DFT results

r2SCAN+rVV10 predicts that CdDyCsSe3 (Cmcm) has a hole effective mass along a of 0.34 m₀, a m*h,∥c of 1.6 m₀ and a b-axis hole effective mass of 3.6 m₀.
DFT-r2SCAN gives ScPdAuZn (F-43m) a Zn 3d electron count per atom (filled states) of 10 and an occupied Zn 3d band center relative to the Fermi level of -7.44 eV.
DFT-r2SCAN predicts that Ga2Zn5 (Ibam) has an average volume per atom of 15.9 Å3/atom.
r2SCAN+rVV10 gives NpSe4Cl6 (P-1) a site-resolved magnetic moment (Np) of 2.82 μ_B.
DFT-r2SCAN gives CaIn (Pm-3m) a D(EF) of 0.43 per eV per atom.
r2SCAN+rVV10 shifted to the HSE06 gap gives Cs3Li2ScBr8 (P-3m1) a long-wavelength limit of the optical refractive index n∞ of 1.74, an optical dielectric constant of 3.02, a n at 589 nm of 1.78, a static electronic birefringence of 0.017, a Δn at 589 nm of 0.018 and a νd of 26.
r2SCAN+U gives FeCaSrBaO6 (F-43m) an elastic shear modulus of 55.1 GPa, a Young's modulus of 143 GPa, a transverse contraction ratio of 0.30, a crystallographic density Dx of 5.11 g/cm^3, a bulk modulus under hydrostatic loading of 120 GPa and an elastic anisotropy index Aᵁ of 0.71.
DFT-HSE06 predicts that PuHF4 (Cmcm) has a theoretical minimum direct energy gap of 3.54 eV.
DFT-r2SCAN gives BaFeAsO (P4/nmm) a nearest-neighbour Fe–As distance of 2.44 angstrom and a nearest-neighbour Ba–O distance of 2.49 angstrom.
DFT-r2SCAN gives Sr3Ir2In3 (C2/m) an electronic density of states N(EF) with SO coupling of 0.43 per eV per atom.
DFT-r2SCAN gives ordered Hf0.2Zr0.8N (I4/m) a Zr quadrupolar coupling constant CQ (absolute value) of 6.01 MHz and a highest ν_NQR(Zr) of 1.76 MHz.
DFT-r2SCAN predicts that Bi2Zr4AsP (P-3m1) has an Im ε_inter at ħω = 0.5 eV of 57, an Im ε_inter at ħω = 0.75 eV of 42, an Im ε_inter at ħω = 1 eV of 33, an Im ε_inter at ħω = 1.25 eV of 26, an Im ε_inter at ħω = 1.5 eV of 21 and an Im ε_inter at ħω = 2 eV of 17.